Computed values

We ran PBE0-D3(BJ)//ωB97X-D3(BJ) on gaseous WCl5(C2H4)⁻ (triplet, anion of: pentachloro(ethylene)tungsten) (remark: the singlet is spin-contaminated, so the true gap may differ much) and found that its singlet energy relative to the triplet (without ZPE) is 0.15 eV.
We ran HSE06 + Boltzmann transport with a constant mean free path on CuAl2-type NiZr2 (r2SCAN structure) (remark: not checked against measurements) and found that its transverse Lorentz-force magnetoresistance Δρ/ρ (mean over three axes, B × MFP = 100 T nm) is 2.3 %, its transverse Lorentz-force magnetoresistance Δρ/ρ (mean over three axes, B × MFP = 1000 T nm) is 55 %, its orbital magnetoresistance with field parallel to current (average of three axes, B times mean free path = 100 T nm) is 1.0 % and its orbital magnetoresistance with field parallel to current (average of three axes, B times mean free path = 1000 T nm) is 20 %.
When the conversion of aqueous [Cd(H2O)7]²⁺ to [Cd(H2PO4)(H2O)5]⁺ with uptake of one H2PO4⁻ and loss of 2 H2O (ligand, in any protonation state: phosphate) is calculated with ωB97M-V/SMD//B3LYP-D4 with no outer waters (remark: this method missed its lab check; the method's mean absolute error on like measurements is 8.1 log units), the log10 of the complex formation constant at 25 °C is 5.1 and the standard reaction free energy ΔG° at 25 °C is -29.0 kJ mol⁻¹.
When an O atom (neighbours Ga at 1.85 Å (which has 4 O), Ga at 1.93 Å (5 O), Zn at 2.12 Å (4 O), In at 2.25 Å (6 O); 3.6 Å from the defect) at an O vacancy (charge 0; the missing O was bonded to 2 In and 1 Ga; nearest metals In at 1.7 Å, In at 1.8 Å, Ga at 2.2 Å, Ga at 2.9 Å and In at 3.4 Å) in amorphous InGaZnO4 of low density (5.24 g/cm³) is calculated with r²SCAN ΔSCF (remark: not checked against measurements; a learned potential made the glass), the O 1s core-level binding energy shift relative to the O average in the defect-free film is -0.03 eV.
When the gas-phase reaction Ru(EtCp)Me(CO)2 + NH3 → Ru(EtCp)(NH2)(CO)2 + CH4 is calculated with transition-state theory on CCSD(T)//PBE0-D3(BJ) (remark: not checked against measurements; the barrier from the reactants' complex may be much higher), the log10(k_obs/s⁻¹) under pseudo-first-order conditions, 100 Pa co-reactant, 200 °C is -24.3, the log10(k_obs/s⁻¹) under pseudo-first-order conditions, 100 Pa co-reactant, 300 °C is -19.6 and the log10(k_obs/s⁻¹) under pseudo-first-order conditions, 100 Pa co-reactant, 400 °C is -16.3.
We ran r²SCAN+rVV10 on layered hexagonal (held flat) AlN with Ca on 8.33% of the cation sites and Ti on 8.33% of the cation sites (stress-free, one quasi-random Al40Ca4Ti4N48 cell) (remark: not checked against measurements) and found that its a-axis lattice parameter is 3.361 Å and its c-axis lattice parameter is 4.227 Å.
When polar Pca2₁ Hf0.5Zr0.5O2 containing B on 6.25% of cation sites together with compensating O-site vacancies on 1.56% of O sites (stress-free, one quasi-random Hf15Zr15B2O63 cell, uniform polarization reversal through the tetragonal structure) is calculated with HSE06 on r²SCAN+rVV10 geometries (remark: not checked against measurements; the tetragonal structure is distorted), the polarization reversal barrier is 89.4 meV per formula unit.
We ran r²SCAN on a Ga atom (bonded to 5 O; 2.65 Å from the defect) at interstitial H (charge -1; as a hydroxyl; nearest metals Ga at 2.5 Å, Ga at 2.6 Å, Ga at 2.6 Å, Ga at 2.7 Å and Ga at 2.8 Å) in a-GaZnO (Ga:Zn = 5:1) (remark: such values missed their lab check; a learned potential made the glass; metals trap two of the electrons, and in HSE06 such forms are almost never as stable as charge +1) and found that its ⁷¹Ga quadrupole coupling constant (C_Q) is 18.9 MHz and its asymmetry ηQ of the quadrupole coupling tensor is 0.25.
We ran HSE06 on r²SCAN geometries on an In atom (bonded to 6 O; 3.70 Å from the defect) at an O vacancy (charge +2; the missing O was bonded to 3 In; nearest metals In at 2.2 Å, In at 2.3 Å, In at 2.3 Å, In at 3.6 Å and In at 3.6 Å) in amorphous In-Ga oxide (In:Ga = 3:1) (remark: such values missed their lab check, which had only other elements; a learned potential made the glass) and found that its ¹¹⁵In quadrupole coupling C_Q (eQV_zz/h) is 190 MHz.
When a 180°-twisted (antiparallel) PtS2 bilayer whose stacking slides from AbC AcB to AbC BaC (under a vertical pressure of 4 GPa, sites lettered from the bottom, anions in capitals) is calculated with rev-vdW-DF2 (remark: not checked against measurements), the lattice constant (fixed at the monolayer value) is 3.547 Å, the shift in the vacuum electrostatic potential step, Δ(V_above − V_below) is -313.3 mV, the switchable out-of-plane polarization P_2D (half the absolute change in dipole per area) is 1.387 pC/m, the C11 (2D, monolayer) is 86.3 N/m and the C12 (2D, monolayer) is 23.8 N/m.
We ran rev-vdW-DF2 on Cu(Me-amd) adsorbed on Cu(111) (Me-amd: N,N'-dimethylacetamidinate) and found that its adsorption zero-point energy difference, adsorbed minus free state is 0.07 eV, its Bader charge on the adsorbate (net) is -0.26 e, its adsorption-induced work function change at a coverage of one adsorbate per 0.9 nm² is -1.43 eV and its largest harmonic frequency of the adsorbed species is 3082 cm^-1.
When the polar Pca2₁ phase of HfO2 doped with N on 9.38% of anion sites and compensated by vacancies on 4.69% of O sites (stress-free, Hf32O55N6 cell, single domain, axis 1 the long one and 3 along the polarization as counted from fluorite) is calculated with PBEsol (remark: not checked against measurements), the second-order elastic constant C11 is 372 GPa, the second-order elastic constant C22 is 394 GPa, the second-order elastic constant C33 is 421 GPa, the second-order elastic constant C23 is 142 GPa, the second-order elastic constant C13 is 119 GPa and the second-order elastic constant C12 is 146 GPa.
When bis(1-dimethylamino-2-methyl-2-propoxo)tin adsorbed on hydroxylated α-Al2O3(0001), with 15.3 bridging OH per nm² (coverage 0.73 per nm², intact) is calculated with RPBE-D3//r²SCAN+rVV10 (remark: not checked against measurements; partly dissociated, with a bond stretched by over 18%), the Ead (negative values indicate attraction to the surface) is -1.48 eV.
We ran r²SCAN on an O atom (bonded to 2 Ga and 1 Zn; 3.36 Å from the defect) at an O vacancy (charge +2; the missing O was bonded to 3 Ga; nearest metals Ga at 2.4 Å, Ga at 2.5 Å, Ga at 2.6 Å, Ga at 2.8 Å and Zn at 3.0 Å) in a-GaZnO (Ga:Zn = 2:1) (remark: not checked against measurements; a learned potential made the glass; includes a lasting rearrangement of the glass; without the cell's charged background, about 0.2 eV higher per unit of positive charge; with the core hole its sign may differ) and found that its ΔEB(O 1s, initial state) with respect to the pristine-film O average is 0.31 eV and its initial-state ΔBE(O 1s) vs. the same atom without the defect is 0.10 eV.
When the CrO⁺ + OH dissociation channel of isolated CrO(OH)⁺ is calculated with ωB97M-V//ωB97X-D3(BJ) (remark: not checked against measurements; unsure, as CCSD(T) disagrees), the reaction energy for dissociation at 0 K is 3.79 eV.
We ran r²SCAN+rVV10 on a surface O atom (bonded to H and Si, and to Al of the adsorbate; 0.1 Å above the adsorbate-free surface's top heavy atom) beside intact adsorbed AlMe2(OiPr) on α-cristobalite SiO2(101) with 4.9 single silanols per nm² (coverage 0.61 per nm²) and found that its interatomic distance between bonded O and H atoms is 0.97 Å, its interatomic distance between bonded O and Si atoms is 1.68 Å and its oxygen–aluminum bond distance to the adsorbate is 1.97 Å.
We ran PBE0-D3(BJ)/SMD//B3LYP-D4 on the wet-etch step in which aqueous H3O⁺ cleaves the Si-Si bond of the Si cluster model SiH(SiH3)2-SiH3 by acid hydrolysis (3 further explicit waters, etchant at 1 mol/L, direct path with no adduct) (remark: this method missed its lab check; probably too high, as the hydronium must stay beside the bond) and found that its largest free energy barrier at 25 °C measured from the reactants or any preceding minimum is 187.5 kJ mol⁻¹ and its log10 of the Eyring rate constant per bond (s⁻¹) at 25 °C and 1 M etchant is -20.1.
We ran r²SCAN+rVV10//rev-vdW-DF2 on the dissociation of adsorbed CH2C(CH)N into adsorbed CH2CN and CH on the Si-terminated TaSi2(10-12) surface (remark: the same calculation in rev-vdW-DF2 missed its lab check) and found that its activation energy from the adsorbed reactant is 0.75 eV.
We ran PBEsol on r²SCAN+rVV10 geometries on the 180° (10-10) domain wall in wurtzite GaN containing a V_Ga–O_N defect complex (the zigzag inversion boundary IDB*, charge -2, defect at (0.333, 0.667, 0) and (0.333, 0.667, -0.5) of the non-polar parent's cell, one defect per 99 Å² of wall, wall moving held flat) (remark: not checked against measurements) and found that its pristine-wall migration barrier for the same area of wall is 3.305 eV.
We ran HSE06 ΔSCF on r²SCAN+rVV10 geometries on an O atom (bonded to H and C; donating an H bond to F) of intact adsorbed acetic acid on fluorinated monoclinic HfO2(-111) with a surface F density of 18.3 × 10¹⁴ cm⁻² (coverage 0.76 per nm²) (remark: not checked against measurements; the surface is metastable, as it has a lower form; a bond of the surface opens) and found that its binding-energy shift ΔEb of the O 1s photoemission peak, taking O attached to both H and C in gas-phase AcOH as zero is 0.58 eV.
We ran transition-state theory on r²SCAN-D4//PBE0-D3(BJ) with Lindemann falloff on the gas-phase reaction Al(iPr-amd)I2 → AlHI2 + CH3CH(CH3)NC(CH3)NC(CH3)CH3 (iPr-amd: N,N'-diisopropylacetamidinate) (remark: the same calculation in ωB97M-V missed its lab check on main-group rates; the saddle lies below the separated products; a bond opens before this saddle, over an unknown barrier) and found that its log10 of the upper-bound first-order rate constant (s⁻¹) at 300 °C under 100 Pa of N2 is -7.7.
When an adatom of Pt on free-standing monolayer 1T-HfS2 is calculated with HSE06 (remark: such sites, shapes and spins missed their lab check), the z(Pt) − z(outer atomic plane), charge state q = +1 is 0.56 Å, the Bader charge of the Pt atom in charge state +1 is -0.04 e, the overall spin moment when the charge is 0 is 0.0 μ_B, the nearest-neighbor distance of the Pt atom (to S) in the 0 charge state is 2.34 Å, the z(Pt) − z(outer atomic plane), charge state q = 0 is 0.55 Å and the Bader charge of the Pt atom in charge state 0 is -0.22 e.
When P21/c ZrO2 with 6.25% of the cations replaced by Nd, charge-balanced by O vacancies at 1.56% site concentration (clamped to the polar phase's (111) plane at 0% biaxial strain, in its own lowest orientation, one quasi-random Zr30Nd2O63 cell) is calculated with r²SCAN+rVV10, the average Bader charge per Nd atom is 2.18 e, the average Bader charge per Zr atom is 2.67 e and the average Bader charge per O atom is -1.34 e.
When the reaction chain-C6* → 2 CCC* on Si-terminated tetragonal MoSi2(112) (chain-C6: a chain of bare carbon atoms) is calculated with harmonic transition-state theory on optB88-vdW//rev-vdW-DF2 (remark: the same calculation in rev-vdW-DF2 missed its lab check on barriers), the log10 k_fwd (s⁻¹) at 200 °C is -13.2, the log10 k_fwd (s⁻¹) at 300 °C is -8.5 and the log10 k_fwd (s⁻¹) at 400 °C is -5.1.
When a Cl atom (bonded to Ga of the surface) of the adsorbed product of the step MoO2Cl2 → MoO2Cl* + Cl* on clean GaN(10-10) surface (coverage 1.01 per nm²) is calculated with r²SCAN ΔSCF on r²SCAN+rVV10 geometries (remark: not checked against measurements; the product may have lower forms), the ΔEB(Cl 2p3/2) relative to Mo-bonded Cl in MoO2Cl2 gas is -3.47 eV, the Cl 2p3/2 binding-energy shift excluding final-state relaxation, relative to Cl bound to Mo in gaseous MoO2Cl2 is -2.15 eV and the final-state effect on the Cl 2p3/2 core-electron binding energy shift from Cl bonded to Mo in gaseous MoO2Cl2 is -1.32 eV.
When the gas-phase reaction SiH3(iPr) → SiH4 + propene is calculated with ωB97M-V//PBE0-D3(BJ) (remark: not checked against measurements), the ΔH_rxn at 298 K is 109.4 kJ mol⁻¹, the ΔGr at 298 K and 1 bar is 67 kJ mol⁻¹, the ΔGr at 500 K and 1 bar is 38 kJ mol⁻¹ and the ΔGr at 700 K and 1 bar is 10 kJ mol⁻¹.
We ran RPBE//rev-vdW-DF2 on an adlayer of Cp on Mo/N-terminated β-Mo2N(001) (1.08 nm² cell) (remark: not checked against measurements) and found that its adlayer formation energy per adsorbate at 0.9/nm², with gaseous CH4 and H2 as reference states is 5.86 eV, its adlayer formation energy per adsorbate at 1.9/nm², with gaseous CH4 and H2 as reference states is 5.90 eV, its adlayer formation energy per adsorbate at 2.8/nm², with gaseous CH4 and H2 as reference states is 6.10 eV, its adlayer formation energy per adsorbate at 3.7/nm², with gaseous CH4 and H2 as reference states is 6.37 eV and its adlayer formation energy per adsorbate at 4.6/nm², with gaseous CH4 and H2 as reference states is 6.89 eV.
When the band of the N-H stretch of hydrogen-bonded NH2 bonded to Al (3 modes per cell) on AlN(0001) covered by 3/4 ML NH2 + 1/4 ML NH3 at Al atop sites (1.0 nm² cell) is calculated with r²SCAN+rVV10 (remark: the slab has an unscreened polarization field), the ⟨d⟩ of the stretching bonds is 1.020 Å, the k∥ (Cartesian, interatomic, along the bond) is 37.9 eV/Å² and the H-bond contact distance between H and N is 2.08 Å.
When the reaction GaH(g) + NH2* → NH(GaH2)* (insertion in a surface bond) at a surface In atom on H-terminated InN(0001) apart from the reaction site (H on three top atoms in four, a neighbouring In bears H, 1.30 nm² cell) is calculated with r²SCAN+rVV10 (remark: not checked against measurements; the surface rearranged as it relaxed), the E_ads of the unreacted molecule (negative = bound) is -3.02 eV and the energy of reaction, from isolated reactants to product is -1.86 eV.
When the Si–N bond-breaking reaction of Si(OH)3-N(SiH3)2 (a cluster representing silicon nitride) with HF and H3PO4 in water (3 further explicit waters, etchant at 1 mol/L, its parts already together, associative path) is calculated with r²SCAN-D4/SMD//B3LYP-D4 (remark: this method missed its lab check), the Int3 adduct free energy vs. free reactants (25 °C) is 28.9 kJ mol⁻¹, the ΔG‡ of TS4 (H transfer) measured from the separated reactants at 25 °C is 34.8 kJ mol⁻¹, the G_rel of the 4th intermediate (adduct, 25 °C, separated reactants as reference) is 4.6 kJ mol⁻¹, the Gibbs free energy at 25 °C of the fifth transition structure (breaking Si–N bond) referenced to the infinitely separated reactants is 5.6 kJ mol⁻¹ and the relative Gibbs energy of the post-reaction complex (25 °C, separated reactants as zero) is -38.2 kJ mol⁻¹.
We ran RPBE//rev-vdW-DF2 on cyclo[CH(SiCl2)CHCHCHCH](ad) → Cp(ad) + SiCl2(ad) on Ni2Si(100) (δ phase, Ni-terminated, b < a < c) and found that its activation energy from the adsorbed reactant is 1.13 eV.
When HfO2 in the polar orthorhombic Pca2_1 structure with Ce replacing 12.5% of the cations, the dopants filling adjacent (001) cation planes of the polar phase in turn (stress-free, Hf28Ce4O64 cell, uniform polarization reversal with oxygen crossing the cation planes, through Pbcm) is calculated with r²SCAN+rVV10 (remark: this method missed its lab check; real films switch at far lower fields), the intrinsic coercive field from the maximum slope of the switching path, forward is 16.0 MV/cm and the intrinsic switching field from the maximum slope of the energy path, backward is 16.0 MV/cm.